Calculated properties

We ran r²SCAN+rVV10 with HSE06 band edges on a film of cubic ZnTe(110) on monoclinic TiS₃(001) and found that its valence band offset ΔEv (positive if lower in the substrate) is 0.43 eV and its conduction band offset ΔEc (positive if lower in the substrate) is 1.38 eV. When a film of tetragonal MnF₂(100) on cubic GaAs(110) is calculated with r²SCAN+rVV10 with HSE06 band edges, the valence band offset ΔEv (positive if lower in the substrate) is -1.90 eV and the conduction band offset ΔEc (positive if lower in the substrate) is 1.61 eV. When a film of tetragonal CdZnTe₂(112) [zincblende (110)] on cubic CdSe(110), coincidence cell 2 is calculated with r²SCAN+rVV10 with dielectric-dependent hybrid r²SCAN band edges (remark: not checked against measurements), the valence band offset ΔEv (positive if lower in the substrate) is 0.94 eV and the conduction band offset ΔEc (positive if lower in the substrate) is 0.99 eV. We ran r²SCAN+rVV10 with dielectric-dependent hybrid r²SCAN band edges on a film of tetragonal MgGeAs₂(110) on tetragonal CdGeAs₂(110) (remark: not checked against measurements) and found that its valence band offset ΔEv (positive if lower in the substrate) is -0.41 eV and its conduction band offset ΔEc (positive if lower in the substrate) is 0.82 eV. When a film of monoclinic YNbO₄(010) on hexagonal BN(0001) is calculated with r²SCAN+rVV10 with HSE06 band edges, the valence band offset ΔEv (positive if lower in the substrate) is -1.88 eV and the conduction band offset ΔEc (positive if lower in the substrate) is -2.22 eV. When Pbam PbZrO3(001) on P63/mmc MgMoN2(10-12) is calculated with r²SCAN+rVV10 with HSE06 band edges, the valence band offset ΔEv (positive if lower in the substrate) is -2.27 eV and the conduction band offset ΔEc (positive if lower in the substrate) is -0.01 eV. We ran r²SCAN+rVV10 with dielectric-dependent hybrid r²SCAN band edges on a film of tetragonal CuAlSe₂(101) on tetragonal CuInSe₂(101), coincidence cell 2 (remark: this method missed its lab check) and found that its valence band offset ΔEv (positive if lower in the substrate) is -0.46 eV and its conduction band offset ΔEc (positive if lower in the substrate) is 1.32 eV. We ran r²SCAN+rVV10 with HSE06 band edges on a film of cubic MgO(100) on orthorhombic KAs(001) and found that its valence band offset ΔEv (positive if lower in the substrate) is -3.25 eV and its conduction band offset ΔEc (positive if lower in the substrate) is 2.10 eV. When a film of rhombohedral Ba₃V₂O₈(01-12) on cubic AlAs(110) is calculated with r²SCAN+rVV10 with HSE06 band edges, the valence band offset ΔEv (positive if lower in the substrate) is -3.63 eV and the conduction band offset ΔEc (positive if lower in the substrate) is -0.26 eV. We ran r²SCAN+rVV10 with HSE06 band edges on a film of cubic PbS(111) on rhombohedral GaGeTe(0001) and found that its valence band offset ΔEv (positive if lower in the substrate) is 0.53 eV. We ran r²SCAN+rVV10 with HSE06 band edges on Ibam Ba2ZnSb2(010) on I4/mmm Rb2CaH4(001) and found that its valence band offset ΔEv (positive if lower in the substrate) is 2.57 eV and its conduction band offset ΔEc (positive if lower in the substrate) is -1.25 eV. When a film of tetragonal ZnGeAs₂(100) on cubic AlAs(100), coincidence cell 2 is calculated with r²SCAN+rVV10 with HSE06 band edges (remark: not checked against measurements), the valence band offset ΔEv (positive if lower in the substrate) is 0.70 eV and the conduction band offset ΔEc (positive if lower in the substrate) is -0.25 eV. We ran r²SCAN+rVV10 with HSE06 band edges on Pca21 Bi2MoO6(100) on P-4m2 InGaP2(112) [zincblende (110)] and found that its valence band offset ΔEv (positive if lower in the substrate) is -2.33 eV and its conduction band offset ΔEc (positive if lower in the substrate) is -1.07 eV. We ran r²SCAN+rVV10 with HSE06 band edges on a film of orthorhombic RuAs₂(010) on tetragonal CaCrO₄(110) and found that its valence band offset ΔEv (positive if lower in the substrate) is 2.64 eV and its conduction band offset ΔEc (positive if lower in the substrate) is 0.08 eV. We ran r²SCAN+rVV10 with dielectric-dependent hybrid r²SCAN band edges on a film of cubic CuCl(110) on tetragonal CuGaSe₂(110) (remark: this method missed its lab check) and found that its valence band offset ΔEv (positive if lower in the substrate) is -0.81 eV and its conduction band offset ΔEc (positive if lower in the substrate) is 0.91 eV. We ran r²SCAN+rVV10 with HSE06 band edges on a film of cubic Rb₂SnCl₆(100) on rhombohedral ScAlCO(01-12) and found that its valence band offset ΔEv (positive if lower in the substrate) is -3.73 eV and its conduction band offset ΔEc (positive if lower in the substrate) is -1.13 eV. When a film of trigonal Si₃N₄(10-10) on cubic Gd₂O₃(110) is calculated with r²SCAN+rVV10 with HSE06 band edges (remark: 4f levels left out), the valence band offset ΔEv (positive if lower in the substrate) is 1.69 eV and the conduction band offset ΔEc (positive if lower in the substrate) is 2.44 eV. When a film of monoclinic Nb₂O₅(100) on rhombohedral GeSb₂Te₄(0001) is calculated with r²SCAN+rVV10 with HSE06 band edges, the valence band offset ΔEv (positive if lower in the substrate) is -3.82 eV. When a film of hexagonal CaAgP(10-10) on trigonal SnS₂(0001) is calculated with r²SCAN+rVV10 with HSE06 band edges, the valence band offset ΔEv (positive if lower in the substrate) is 2.25 eV and the conduction band offset ΔEc (positive if lower in the substrate) is 0.11 eV. We ran r²SCAN+rVV10 with HSE06 band edges on a film of orthorhombic Cs₂Se₃(110) on orthorhombic Na₂PtO₂(011) and found that its valence band offset ΔEv (positive if lower in the substrate) is -0.54 eV and its conduction band offset ΔEc (positive if lower in the substrate) is -2.09 eV. We ran r²SCAN+rVV10 with HSE06 band edges on a film of cubic RuSe₂(100) on tetragonal CdSiAs₂(101) and found that its valence band offset ΔEv (positive if lower in the substrate) is -0.56 eV and its conduction band offset ΔEc (positive if lower in the substrate) is -0.79 eV. We ran r²SCAN+rVV10 with HSE06 band edges on Pnma LaBO3(011) on Pna21 BeSiN2(100) and found that its valence band offset ΔEv (positive if lower in the substrate) is -1.41 eV and its conduction band offset ΔEc (positive if lower in the substrate) is -1.18 eV. We ran r²SCAN+rVV10 with HSE06 band edges on a film of rhombohedral TeO₃(01-12) on trigonal SiO₂(10-10) and found that its valence band offset ΔEv (positive if lower in the substrate) is 0.12 eV and its conduction band offset ΔEc (positive if lower in the substrate) is -4.60 eV. We ran r²SCAN+rVV10 with HSE06 band edges on a film of trigonal SiO₂(01-11) on cubic In₂O₃(100) and found that its valence band offset ΔEv (positive if lower in the substrate) is -2.44 eV and its conduction band offset ΔEc (positive if lower in the substrate) is 2.82 eV. When a film of cubic InAs(110) on tetragonal CuInTe₂(110) is calculated with r²SCAN+rVV10, the valence band offset ΔEv (positive if lower in the substrate) is -0.49 eV. We ran r²SCAN+rVV10 with HSE06 band edges on a film of orthorhombic InGaN₂(100) [wurtzite (11-20)] on orthorhombic Bi₂Al₄O₉(100) and found that its valence band offset ΔEv (positive if lower in the substrate) is 1.24 eV and its conduction band offset ΔEc (positive if lower in the substrate) is -1.03 eV. When P42/mnm MgF2(100) on P3221 SiO2(01-11) is calculated with r²SCAN+rVV10 with HSE06 band edges, the valence band offset ΔEv (positive if lower in the substrate) is -1.93 eV and the conduction band offset ΔEc (positive if lower in the substrate) is -0.16 eV. We ran HSE06 on a film of cubic InP(100) on cubic CdSe(100), coincidence cell 4 and found that its valence band offset ΔEv (positive if lower in the substrate) is 0.10 eV. When a film of orthorhombic Tl₂BeF₄(011) on orthorhombic CuSbS₂(001) is calculated with r²SCAN+rVV10 with HSE06 band edges, the valence band offset ΔEv (positive if lower in the substrate) is -1.53 eV and the conduction band offset ΔEc (positive if lower in the substrate) is 1.90 eV. We ran HSE06 on a film of cubic CuBr(100) on tetragonal ZnSnP₂(100), coincidence cell 2 (remark: not checked against measurements) and found that its valence band offset ΔEv (positive if lower in the substrate) is 0.54 eV and its conduction band offset ΔEc (positive if lower in the substrate) is 1.00 eV. We ran r²SCAN+rVV10 with HSE06 band edges on a film of cubic La₂Hf₂O₇(110) on cubic Cs₂ZrCl₆(110) and found that its valence band offset ΔEv (positive if lower in the substrate) is 1.38 eV and its conduction band offset ΔEc (positive if lower in the substrate) is 2.36 eV. When a film of cubic ZnSe(110) on hexagonal MoSe₂(0001) is calculated with r²SCAN+rVV10 with HSE06 band edges, the valence band offset ΔEv (positive if lower in the substrate) is -0.75 eV and the conduction band offset ΔEc (positive if lower in the substrate) is 0.19 eV.